Be$_2$H$_4$BNO$_3$F$_2$ (No. 146), silicon-for-boron substitution (SiB), 1 out of 4
functional: r²SCAN+D3(BJ)
calculated HOMO-LUMO gap: 2.508 eV

Ta$_2$NbMoSe$_8$ (No. 187)
functional: DFT (r2SCAN)
electronic density of states near the Fermi level (within about 0.4 eV): 0.514 states/eV per atom

antifluorite Mg$_2$Si
functional: SCAN
remark: doubtful
refractive index at 193 nm: 0.434
experiment: refractive index = 3.65

MnFe2Si (Fm-3m), Pb substituting for Si, 1 in 8
functional: PBEsol+DMFT
largest lasting magnetic moment of any d shell in the paramagnetic regime: 2.970 μB
max. d-shell μ$_{inst}$: 3.249 μB

NaZnSO$_4$F (No. 15), selenium-for-oxygen substitution (SeO) (site 2 of 2), 1 out of 16
functional: SCAN
remark: doubtful: it includes the strain energy of another functional's geometry
substitution energy E$_{sub}$: 3.9 eV

FeB-type TiSi (No. 62), antimony-for-titanium substitution (SbTi), 1 out of 16
functional: r²SCAN+SOC
electronic density of states near the Fermi level (within about 0.4 eV): 0.452 states/eV per atom

CaYAgCu (F-43m)
functional: DFT-LDA
electronic density of states near the Fermi level (within about 0.4 eV): 0.712 states/eV per atom

Ga$_2$Al$_2$BAs$_5$ (No. 160), neutral native arsenic interstitial (As$_\text{i}$), relative to the pure elements, supercell of 40 atoms
functional: DFT (r2SCAN)
remark: doubtful
E$_{form}$: 1.3 eV

Ni$_4$Au (No. 12)
functional: DFT (r2SCAN)
cell volume per atom: 12 Å3/atom

In$_3$Ga$_2$P$_4$Sb (No. 8)
functional: hybrid DFT (HSE06)
formation enthalpy: -0.3 eV/atom

Ge2Si10H3, sheet, with Cl for the outermost H
functional: hybrid DFT (HSE06)
calculated direct gap E$_g$,dir: 1.702 eV

Sc$_3$SiN, slab model of the (100) surface, thickness: approx. 9 Å, indexing: ordered cell, substitution: Lu for outermost Sc
functional: MS0
E$_{vac}$ − E$_F$: 2.7 eV